wurtzite GaSb, under uniaxial strain of -1.2% in the [11-20] direction by DFT (PBEsol) → average strain perpendicular to the loading direction 0.309 %
ZnIn2S4 [P6_3mc, #186], under uniaxial strain of -3% in the [1-100] direction by PBE+D3(BJ) → average strain perpendicular to the loading direction 0.936 %